First-principles data

Compound	Space group	Case	Method	Nearest-neighbour distance d_NN of Li (neighbour: N), charge +1 [Å]	Displacement of Li from the lattice site in charge state +1 [Å]	Nearest-neighbour distance d_NN of Li (neighbour: N), charge 0 [Å]	Displacement of Li from the lattice site in charge state 0 [Å]
cubic BN	F-43m	substitutional lithium impurity at the boron site (Li_{B})	HSE06	1.78	0.09	1.72	0.02